Computed values

r2SCAN+rVV10 gives Rb$_{3}$TlTh$_{2}$S$_{6}$ in C2/m, No. 12 an electron density-of-states effective mass of 1.6 m_e, an effective density of states in the conduction band at room temperature of 5.2e+19 cm^-3, a gap to the next-higher conduction band of 0.33 eV, a hole mass of 1.4 m_e, a hole density-of-states effective mass of 1.6 m_e and a hole effective density of states (Nv) at room temperature of 5e+19 cm^-3. r²SCAN gives Eu2FeH6 in Fm-3m an electron density-of-states effective mass of 2.6 m_e, an effective density of states in the conduction band at room temperature of 1.1e+20 cm^-3, a separation between the lowest conduction band and the next one of the same spin of 0.46 eV, an energy separation to the opposite-spin conduction band minimum of 0.24 eV, a hole density-of-states effective mass of 45 m_e and a hole effective density of states (Nv) at room temperature of 7.5e+21 cm^-3. r²SCAN gives KAgAlF$_{6}$ in C2, No. 5 an electron density-of-states effective mass of 7.6 m_e, an effective density of states in the conduction band at room temperature of 5.3e+20 cm^-3, an energy separation to the opposite-spin conduction band minimum of 4.38 eV, a hole mass of 9.3 m_e, a hole density-of-states effective mass of 6.3 m_e and a hole effective density of states (Nv) at room temperature of 3.9e+20 cm^-3. r²SCAN gives K$_{2}$SrZn$_{2}$O$_{4}$ in C2/m, No. 12 an electron density-of-states effective mass of 0.44 m_e, an effective density of states in the conduction band at room temperature of 7.3e+18 cm^-3, a gap to the next-higher conduction band of 2.78 eV, a hole mass of 6.3 m_e, a hole density-of-states effective mass of 12 m_e and a hole effective density of states (Nv) at room temperature of 1.1e+21 cm^-3. r2SCAN+rVV10 predicts that C17H18N2O in P21 has an electron density-of-states effective mass of 6.9 m_e, an effective density of states in the conduction band at room temperature of 4.5e+20 cm^-3, a gap to the next-higher conduction band of 0.00 eV, a hole mass of 14 m_e, a hole density-of-states effective mass of 11 m_e and a hole effective density of states (Nv) at room temperature of 9e+20 cm^-3. r2SCAN+U+rVV10 predicts that MoH2Br6 in P-1 has an electron density-of-states effective mass of 1.7 m_e, an effective density of states in the conduction band at room temperature of 5.7e+19 cm^-3, a separation between the lowest conduction band and the next one of the same spin of 0.42 eV, an energy separation to the opposite-spin conduction band minimum of 2.22 eV, a hole mass of 1.6 m_e and a hole density-of-states effective mass of 1.7 m_e. r2SCAN+U predicts that MnFeTi$_{2}$O$_{6}$ in P1, No. 1 has an electron density-of-states effective mass of 8.8 m_e, an effective density of states in the conduction band at room temperature of 6.5e+20 cm^-3, a separation between the lowest conduction band and the next one of the same spin of 0.01 eV, a hole mass of 40 m_e, a hole density-of-states effective mass of 24 m_e and a hole effective density of states (Nv) at room temperature of 2.9e+21 cm^-3. r²SCAN predicts that Li$_{2}$CuHgF$_{8}$ in C2/m, No. 12 has an electron density-of-states effective mass of 14 m_e, an effective density of states in the conduction band at room temperature of 1.3e+21 cm^-3, a separation between the lowest conduction band and the next one of the same spin of 0.04 eV, a hole mass of 2.2 m_e, a hole density-of-states effective mass of 4.9 m_e and a hole effective density of states (Nv) at room temperature of 2.7e+20 cm^-3. r2SCAN+U predicts that Mg2CoV2O8 in Cmce has an electron density-of-states effective mass of 6.7 m_e, an effective density of states in the conduction band at room temperature of 4.3e+20 cm^-3, a separation between the lowest conduction band and the next one of the same spin of 0.00 eV, an energy separation to the opposite-spin conduction band minimum of 0.01 eV, a hole mass of 3.7 m_e and a hole density-of-states effective mass of 3.4 m_e. r2SCAN+U+rVV10 predicts that RbCdMnCl$_{5}$ in C2/c, No. 15 has an electron density-of-states effective mass of 0.58 m_e, an effective density of states in the conduction band at room temperature of 1.1e+19 cm^-3, a separation between the lowest conduction band and the next one of the same spin of 0.48 eV, a hole mass of 3.6 m_e, a hole density-of-states effective mass of 4.1 m_e and a hole effective density of states (Nv) at room temperature of 2.1e+20 cm^-3. r²SCAN predicts that Tb$_{4}$GaSbS$_{9}$ in Aea2, No. 41 has an electron density-of-states effective mass of 3.1 m_e, an effective density of states in the conduction band at room temperature of 1.4e+20 cm^-3, a gap to the next-higher conduction band of 0.00 eV, a hole mass of 2.7 m_e, a hole density-of-states effective mass of 4.9 m_e and a hole effective density of states (Nv) at room temperature of 2.8e+20 cm^-3. r2SCAN+U+rVV10 gives BaCoCl₄ in I4₁/amd an electron density-of-states effective mass of 24 m_e, an effective density of states in the conduction band at room temperature of 2.9e+21 cm^-3, a separation between the lowest conduction band and the next one of the same spin of 0.00 eV, a hole mass of 15 m_e, a hole density-of-states effective mass of 13 m_e and a hole effective density of states (Nv) at room temperature of 1.2e+21 cm^-3. r2SCAN+rVV10 gives C19H16N2O2 in P-1 an electron density-of-states effective mass of 11 m_e, an effective density of states in the conduction band at room temperature of 8.6e+20 cm^-3, a gap to the next-higher conduction band of 0.03 eV, a hole mass of 28 m_e, a hole density-of-states effective mass of 13 m_e and a hole effective density of states (Nv) at room temperature of 1.2e+21 cm^-3. r2SCAN+rVV10 predicts that K$_{2}$LaSbTe$_{4}$ in P2/m, No. 10 has an electron density-of-states effective mass of 0.42 m_e, an effective density of states in the conduction band at room temperature of 6.8e+18 cm^-3, a gap to the next-higher conduction band of 0.77 eV, a hole mass of 0.88 m_e, a hole density-of-states effective mass of 1.5 m_e and a hole effective density of states (Nv) at room temperature of 4.5e+19 cm^-3. r2SCAN+rVV10 predicts that LiTlS in P4/nmm has an electron density-of-states effective mass of 0.78 m_e, an effective density of states in the conduction band at room temperature of 1.7e+19 cm^-3, a gap to the next-higher conduction band of 0.78 eV, a hole mass of 0.79 m_e, a hole density-of-states effective mass of 1.1 m_e and a hole effective density of states (Nv) at room temperature of 2.9e+19 cm^-3. r²SCAN predicts that CuAl5Se8 in P-42m has an electron density-of-states effective mass of 0.25 m_e, an effective density of states in the conduction band at room temperature of 3.1e+18 cm^-3, a gap to the next-higher conduction band of 0.07 eV, a hole mass of 1.5 m_e, a hole density-of-states effective mass of 4.7 m_e and a hole effective density of states (Nv) at room temperature of 2.6e+20 cm^-3. r2SCAN+rVV10 predicts that C$_{12}$H$_{15}$BN$_{2}$ in P2$_{1}$/m, No. 11 has an electron density-of-states effective mass of 2.9 m_e, an effective density of states in the conduction band at room temperature of 1.2e+20 cm^-3, a gap to the next-higher conduction band of 0.15 eV, a hole mass of 3.0 m_e, a hole density-of-states effective mass of 3.2 m_e and a hole effective density of states (Nv) at room temperature of 1.4e+20 cm^-3. r2SCAN+rVV10 gives CsRbInBr$_{3}$ in Cmmm, No. 65 an electron density-of-states effective mass of 2.7 m_e, an effective density of states in the conduction band at room temperature of 1.1e+20 cm^-3, a gap to the next-higher conduction band of 1.68 eV, a hole mass of 0.53 m_e, a hole density-of-states effective mass of 2.3 m_e and a hole effective density of states (Nv) at room temperature of 8.6e+19 cm^-3. r2SCAN+rVV10 predicts that CsRb$_{2}$SrCl$_{5}$ in Immm, No. 71 has an electron density-of-states effective mass of 0.47 m_e, an effective density of states in the conduction band at room temperature of 8.1e+18 cm^-3, a gap to the next-higher conduction band of 1.22 eV, a hole mass of 2.7 m_e, a hole density-of-states effective mass of 11 m_e and a hole effective density of states (Nv) at room temperature of 9.1e+20 cm^-3. r2SCAN+rVV10 gives C$_{8}$H$_{19}$ClGaN in P$\bar{1}$, No. 2 an electron density-of-states effective mass of 1.7 m_e, an effective density of states in the conduction band at room temperature of 5.7e+19 cm^-3, a gap to the next-higher conduction band of 0.33 eV, a hole mass of 2.6 m_e, a hole density-of-states effective mass of 4.4 m_e and a hole effective density of states (Nv) at room temperature of 2.3e+20 cm^-3. r2SCAN+rVV10 gives Tl$_{3}$Dy$_{2}$AcTe$_{6}$ in C2/m, No. 12 an electron density-of-states effective mass of 1.7 m_e, an effective density of states in the conduction band at room temperature of 5.7e+19 cm^-3, a gap to the next-higher conduction band of 0.04 eV, a hole mass of 0.25 m_e, a hole density-of-states effective mass of 0.24 m_e and a hole effective density of states (Nv) at room temperature of 2.9e+18 cm^-3. r²SCAN predicts that NaCuF$_{4}$ in Cmc2$_{1}$, No. 36 has an electron density-of-states effective mass of 5.7 m_e, an effective density of states in the conduction band at room temperature of 3.4e+20 cm^-3, a separation between the lowest conduction band and the next one of the same spin of 0.01 eV, a hole mass of 10 m_e, a hole density-of-states effective mass of 15 m_e and a hole effective density of states (Nv) at room temperature of 1.4e+21 cm^-3. r2SCAN+U predicts that FeTiV$_{4}$O$_{12}$ in C2, No. 5 has an electron density-of-states effective mass of 6.8 m_e, an effective density of states in the conduction band at room temperature of 4.5e+20 cm^-3, a separation between the lowest conduction band and the next one of the same spin of 0.02 eV, a hole density-of-states effective mass of 19 m_e, a hole effective density of states (Nv) at room temperature of 2.2e+21 cm^-3 and an E(VB) − E(VB−1) in the spin channel of the valence-band maximum of 0.21 eV. r2SCAN+rVV10 predicts that BeNH in P4/nmm, No. 129 has an electron density-of-states effective mass of 0.52 m_e, an effective density of states in the conduction band at room temperature of 9.3e+18 cm^-3, a gap to the next-higher conduction band of 1.04 eV, a hole mass of 1.3 m_e, a hole density-of-states effective mass of 2.7 m_e and a hole effective density of states (Nv) at room temperature of 1.1e+20 cm^-3.